Calculations on MoSe$_{8}$TaW$_{2}$ (P3m1, no. 156) with PBE+D3(BJ) yield a cell volume per atom of 20.2 Å³/atom.

With PET-OMAD-S (machine-learned potential), we obtain for FO$_{2}$Ta (P4/mmm, no. 123) (uniaxial strain ∥ [110]: +0.75%) a cell volume per atom of 15.2 Å³/atom.

With PBE, we obtain for Ga6AlP7 (R3m) (+2% uniaxial strain along [11-20]) a cell volume per atom of 21.1 Å³/atom.

Calculations on BiCuFN (P3m1, no. 156) with BLYP yield a cell volume per atom of 18.6 Å³/atom.

With SevenNet-l3i5 (machine-learned potential), we obtain for AgBaFTe (P4/nmm, no. 129) a cell volume per atom of 25.8 Å³/atom.

With PBEsol, we obtain for Fe2NF (R-3m) a cell volume per atom of 10.3 Å³/atom.

Calculations on Al$_{3}$As$_{2}$P (Imm2, no. 44) (under 6 GPa) with PBEsol yield a cell volume per atom of 20.6 Å³/atom.

Calculations on InGa2Al2As5 (Cm) (-1% uniaxial strain along [010]) with PBE yield a cell volume per atom of 24.7 Å³/atom.

Calculations on ordered ZnSe$_{0.2}$Te$_{0.8}$ (Imm2, no. 44) (biaxially strained by +0.75% in the (001) plane) with r2SCAN yield a cell volume per atom of 27.5 Å³/atom.

With PBE, we obtain for CHfNTi (P4/mmm, no. 123) a cell volume per atom of 11.1 Å³/atom.

With MACE-MPA-0 (machine-learned potential), we obtain for AlCZr$_{2}$ MAX phase (biaxially strained by -2% in the (0001) plane) a cell volume per atom of 16.8 Å³/atom.

With PET-MAD-S 1.6 (machine-learned potential), we obtain for AlIn$_{3}$N$_{6}$Sc$_{2}$ (Amm2, no. 38) a cell volume per atom of 11.5 Å³/atom.